Crystal; Symmetry; System; experiment; Theory; Remark; Result
In2Al4As5Sb; P3m1; -; -; SCAN; -; m_e* 0.07 m₀
Bi4Ti3O12; I4/mmm; -; Bi4Ti3O12 (phase not stated): refractive index 2.6725 (at 589 nm); LAK; -; "optical absorption threshold at 10 per micron 3.714 eV; reflectance (589 nm) 21.07 %; real refractive index (589 nm) 2.697; imaginary part of the refractive index at 589 nm 0.000; real refractive index (193 nm) 2.600; imaginary part of the refractive index at 193 nm 1.886"
AgCuAuI2Br2; Ama2; -; -; LDA; doubtful: it includes the strain energy of another functional's geometry; energy difference ΔE with respect to the C2 ordered configuration 19.43 meV/atom
Fe5Cr3; Cmmm; -; -; MEAM (force field); -; volume per atom 11.9 Å3/atom
Sc4AsTe4; C2/m; -; -; HSE06; -; calculated energy band gap 0.00 eV
WRb2ClI2Br3; Fmm2; +1% uniaxial strain along [100], other dimensions held; -; vdW-DF3-opt1; -; electronic density of states near the Fermi level (within about 0.2 eV) 1.217 states/eV per atom
CdAl4Sb4Se; R3m; -1.2% uniaxial strain along [11-20]; -; r²SCAN; -; m_e* 0.15 m₀
PdNiPt8La2; P6/mmm; -; -; PBEsol; -; volume per atom 17.8 Å3/atom